Computed values

Sc2HfAlC (P4/mmm), (101) face, terminated by a half layer of ScHf, with ScAlC beneath by DFT (r2SCAN) → outer atoms move out from slab middle (Sc) 0.01 Å, outer atoms move out from slab middle (Hf) -0.24 Å
C6H10Cu2N20 (P21/c), (010) surface, ending in H over NH2 by r2SCAN+rVV10 → tensile surface stress averaged over directions 0.4 N/m
C8H16Mn3N6O16 (P-1), (110) face, terminated by a half layer of H, with a half layer of H and OH beneath, from the bulk band edges by hybrid DFT (HSE06) → electron affinity 2.10 eV
LaCu0.125Ga0.875O3 (R-3c), random alloy by DFT (r2SCAN) → mixing energy 7.4 meV/atom, interaction parameter 0.339 eV per shared site, net spin moment 0.00 μB/atom, density 7.22 g/cm³, volume above Vegard's law 0.2 %
RbMo3Te3 (P63/m), neutral missing Te atom, Te-rich by r2SCAN+rVV10 → formation energy 2.79 eV
Ti4TaC4 (I4/m), (101) surface, ending in Ti over C and Ti by DFT (r2SCAN) → tensile surface stress averaged over directions 0.9 N/m
ZrSiO4 (I41/amd), F on O's site next to N on O's site by hybrid DFT (HSE06) → binding energy (positive if they attract) (Fermi level at mid-gap) 0.61 eV, binding energy (positive if they attract) (between neutral defects) 3.91 eV
KTe3O6F (R-3), (0001) surface, ending in K over 3 O, from the bulk band edges by hybrid DFT (HSE06) → ionization energy 5.53 eV
TeSe (P1), P atom occupying a Se lattice site, site 1a at 0.73 0.77 0.84 by r2SCAN+rVV10 with HSE06 band edges (remark: further charges may be stable) → transition level above valence band (+1/-1) 0.08 eV, transition level below conduction band (+1/-1) 0.94 eV
BiMnO3 (Pnma) by DFT (r2SCAN) → states at Fermi level with spin-orbit coupling 0.15 per eV per atom
LaPt (Cmcm), (001) face, terminated by a half layer of LaPt, with LaPt beneath by DFT (r2SCAN) → outer atoms move out from slab middle (La) -0.28 Å, outer atoms move out from slab middle (Pt) -0.28 Å
LiBeP (P4/nmm), Be on the Li site, in the growth that favours it most by r2SCAN with HSE06 band edges → formation energy with Fermi level at valence band top (charge +1) 0.44 eV, formation energy with Fermi level at valence band top (charge 0) 2.04 eV, formation energy with Fermi level at valence band top (charge -1) 3.83 eV, formation energy with Fermi level at valence band top (charge -2) 6.01 eV